Calculated properties

Compound & Space group & Functional & Result \\
\hline
Nb3Ni4Sb4 & P-43m, #215 & DFT (PBE) & mass density 7.81 g cm⁻³; formation energy ΔEcp relative to the most competing phases 102 meV per atom; energy of cohesion 4.80 eV atom⁻¹; DOS(EF) 1.21 per eV per atom \\
Cr5Se5S2Cl & Cm, #8 & r2SCAN meta-GGA & mass density 4.81 g cm⁻³; energy of cohesion 3.81 eV atom⁻¹; DOS(EF) 0.029 per eV per atom \\
BaAgAl2Ge & P4/nmm, #129 & r2SCAN+rVV10 & mass density 5.37 g cm⁻³; formation energy ΔEcp relative to the most competing phases 87 meV per atom; energy of cohesion 3.72 eV atom⁻¹; DOS(EF) 0.39 per eV per atom \\
U6Si5 & C2/m & r2SCAN meta-GGA & mass density 12.81 g cm⁻³; energy of cohesion 5.43 eV atom⁻¹; DOS(EF) 0.964 per eV per atom \\